We ran r2SCAN shifted to the HSE06 gap + spin-orbit coupling on rhombohedral Na2TlSbBr6 in R3 and found that its onset of direct absorption at 1 per μm is 2.89 eV, its calculated onset above band gap is 0.04 eV, its onset of direct absorption at 10 per μm is 3.34 eV, its direct absorption at 589 nm is 0.00 per μm and its efficiency of an ideal solar cell 0.5 μm thick by direct absorption is 5.5 %.

We ran r2SCAN shifted to the HSE06 gap on orthorhombic CsInO2 in Pna2_1 and found that its onset of direct absorption at 1 per μm is 3.47 eV, its calculated onset above band gap is 0.03 eV, its onset of direct absorption at 10 per μm is 4.01 eV, its direct absorption at 589 nm is 0.00 per μm and its efficiency of an ideal solar cell 0.5 μm thick by direct absorption is 1.4 %.

We ran r2SCAN+U shifted to the HSE06 gap on triclinic NaFe2(HPO4)(PO4) in P-1 and found that its onset of direct absorption at 1 per μm is 4.36 eV, its calculated onset above band gap is 0.62 eV, its onset of direct absorption at 10 per μm is 6.67 eV, its direct absorption at 589 nm is 0.00 per μm and its efficiency of an ideal solar cell 0.5 μm thick by direct absorption is 0.0 %.

When orthorhombic CsBeF3 in Pnma is calculated with r2SCAN shifted to the HSE06 gap, the onset of direct absorption at 1 per μm is 9.25 eV, the calculated onset above band gap is 0.33 eV, the onset of direct absorption at 10 per μm is 10.15 eV, the direct absorption at 589 nm is 0.00 per μm and the efficiency of an ideal solar cell 0.5 μm thick by direct absorption is 0.0 %.

We ran r2SCAN shifted to the HSE06 gap on orthorhombic Ba4B11O20F in Cmc2_1 and found that its onset of direct absorption at 1 per μm is 7.07 eV, its calculated onset above band gap is 0.38 eV, its onset of direct absorption at 10 per μm is 7.81 eV, its direct absorption at 589 nm is 0.00 per μm and its efficiency of an ideal solar cell 0.5 μm thick by direct absorption is 0.0 %.

When orthorhombic C3H7MgNO7 in P2_12_12_1 is calculated with r2SCAN+rVV10 shifted to the HSE06 gap, the onset of direct absorption at 1 per μm is 6.88 eV, the calculated onset above band gap is 0.23 eV, the onset of direct absorption at 10 per μm is 7.28 eV, the direct absorption at 589 nm is 0.00 per μm and the efficiency of an ideal solar cell 0.5 μm thick by direct absorption is 0.0 %.

We ran r2SCAN shifted to the HSE06 gap on monoclinic Cd2AuPuO6 in C2/m and found that its onset of direct absorption at 1 per μm is 3.32 eV, its calculated onset above band gap is 0.46 eV, its onset of direct absorption at 10 per μm is 4.72 eV, its direct absorption at 589 nm is 0.00 per μm and its efficiency of an ideal solar cell 0.5 μm thick by direct absorption is 2.0 %.

We ran r2SCAN+U shifted to the HSE06 gap on Ba2Mn2O5 in Pbam and found that its onset of direct absorption at 1 per μm is 2.97 eV, its calculated onset above band gap is 0.02 eV, its onset of direct absorption at 10 per μm is 3.28 eV, its direct absorption at 589 nm is 0.00 per μm and its efficiency of an ideal solar cell 0.5 μm thick by direct absorption is 4.8 %.

We ran r2SCAN+rVV10 shifted to the HSE06 gap on triclinic C10H14Cu2N4O8 in P-1 and found that its onset of direct absorption at 1 per μm is 4.13 eV, its calculated onset above band gap is 0.04 eV, its onset of direct absorption at 10 per μm is 4.14 eV, its direct absorption at 589 nm is 0.00 per μm and its efficiency of an ideal solar cell 0.5 μm thick by direct absorption is 0.0 %.

When C4H17B11 in P21/m is calculated with r2SCAN+rVV10 shifted to the HSE06 gap, the onset of direct absorption at 1 per μm is 4.41 eV, the calculated onset above band gap is 0.07 eV, the onset of direct absorption at 10 per μm is 4.72 eV, the direct absorption at 589 nm is 0.00 per μm and the efficiency of an ideal solar cell 0.5 μm thick by direct absorption is 0.0 %.

We ran r2SCAN shifted to the HSE06 gap on monoclinic K3Sm(PO4)2 in P2_1/m (remark: 4f levels left out) and found that its onset of direct absorption at 1 per μm is 7.16 eV, its calculated onset above band gap is 0.32 eV, its onset of direct absorption at 10 per μm is 7.51 eV, its direct absorption at 589 nm is 0.00 per μm and its efficiency of an ideal solar cell 0.5 μm thick by direct absorption is 0.0 %.

When triclinic Na3LiTeO5 in P-1 is calculated with r2SCAN shifted to the HSE06 gap, the onset of direct absorption at 1 per μm is 4.71 eV, the calculated onset above band gap is 0.41 eV, the onset of direct absorption at 10 per μm is 5.44 eV, the direct absorption at 589 nm is 0.00 per μm and the efficiency of an ideal solar cell 0.5 μm thick by direct absorption is 0.0 %.